Simulation summary

SrAuGa2Sn in Imm2, No. 44 by DFT (PBEsol) => lowest optical phonon at the zone centre (negative if imaginary) 39.74 cm⁻¹
Mg2Rh6C in Fm-3m, No. 225, P incorporated on the C sublattice (PC), 1 out of 4 by AM05 (remark: doubtful: it includes the strain energy of another functional's geometry) => substitution energy -0.96 eV
La2SnI2 in P-3m1, No. 164 by r2SCAN+D3(BJ) => hole mass (harmonic mean over directions) 0.755 m_e
HfPdCu in P4/mmm, No. 123 by DFT (PBEsol) => bulk modulus 169 GPa
Cd2HgMg2S4Se in Imm2, No. 44 by r2SCAN+D3(BJ) (remark: doubtful: it includes the strain energy of another functional's geometry) => formation energy -0.97 eV/atom
Sn2Mo2S5Se3 in Cm, sheet, 1 layer by r2SCAN+D3(BJ) => calculated smallest direct gap 0.484 eV
Sc2Ag2Al in Cmmm by r2SCAN meta-GGA => lattice constant a 4.426 Å, lattice constant b 13.93 Å, lattice constant c 3.138 Å, density 5.710 g/cm³, mean distance to the nearest neighbour 2.793 Å, shortest distance between two atoms 2.696 Å
Mg2Zn4S3Se3 in Pm, No. 6, neutral native Zn interstitial (Zn_i), periodic cell with 24 atoms by HSE06 hybrid DFT => calculated widest gap near the Fermi level 1.084 eV, calculated gap between filled and empty levels 0.945 eV
Ta2Pt4Ni3 in C2/m, (001) surface, 22.6 Å film by EAM (force field) => surface energy 2.11 J/m2
Zr3CN in R3m, Hf substituting for Zr (next to 3 N), 1 in 21 by DFT-LDA => density of states within about 0.4 eV of the Fermi level 0.558 states/eV per atom
Mg2HfO4 in I41/amd, No. 141, neutral Mg on the Hf site (MgHf), periodic cell with 28 atoms by DFT (PBEsol) => net spin moment of the cell 1.999 μB, largest spin moment on one atom 0.297 μB
K2PtCl6-type K2RuBr6, Cl incorporated on the Br sublattice (ClBr), 1 out of 24 by PBEsol+DMFT => largest lasting moment of a d shell in the paramagnet 1.775 μB, largest instantaneous moment of a d shell 2.161 μB
tetragonal perovskite SnTiO3 by r2SCAN+rVV10 => shear modulus (Hill average) 45.10 GPa, Young's modulus (Hill average) 114.9 GPa, elastic constant C11 207.2 GPa, elastic constant C12 94.95 GPa
TaNb4Si3 in I4/mcm, No. 140 by PET-OMat-S (machine-learned potential) (remark: without LO-TO splitting) => highest zone-center phonon frequency 404 cm-1
Sr2AlNbO6 (strontium aluminum niobate) in Fm-3m, No. 225, Ir incorporated on the Nb sublattice (IrNb), 1 out of 4 by vdW-DF (remark: doubtful: it includes the strain energy of another functional's geometry) => substitution energy 8.25 eV
TiVO4 in Pnc2, neutral V vacancy, 24-atom cell by r2SCAN meta-GGA => density of states within about 0.4 eV of the Fermi level 0.115 states/eV per atom, spin polarisation near the Fermi level -50.73 %, net spin moment of the cell 1 μB, largest spin moment on one atom 0.402 μB
Pt2Pd2Ni5 in C2/m, No. 12 by PBEsol+DMFT => largest lasting moment of a d shell in the paramagnet 0.426 μB, largest instantaneous moment of a d shell 1.057 μB, mass enhancement of the quasiparticles 2.016
SnGeTe in P21/m, No. 11 by HSE12s+SOC => calculated band gap 0.00 eV
Ni5In3 in Cmmm, No. 65 by PBEsol+DMFT => largest lasting moment of a d shell in the paramagnet 0.120 μB, largest instantaneous moment of a d shell 0.997 μB, mass enhancement of the quasiparticles 1.481
KLiRhF6 in P312, No. 149 by r2SCAN meta-GGA (remark: doubtful) => mean electron effective mass 7.08 m_e
RuRh4Pt4 in I4/mmm, (100) surface, 12.2 Å film by DFT (PBEsol) => density of states within about 0.2 eV of the Fermi level 1.528 states/eV per atom
ZrTiFe4Zn40 in F-43m, No. 216 by SevenNet-0 (machine-learned potential) => volume 14.6 Å³/atom
Pb2FeBiO6 in C2/m, No. 12, (010) surface plane, slab thickness = 5.7 Å by DFT (PBEsol) (remark: not the ground state) => electron affinity 4.45 eV
HfNiAl in P-62m, No. 189 by PET-OMat-S (machine-learned potential) => volume 15.6 Å³/atom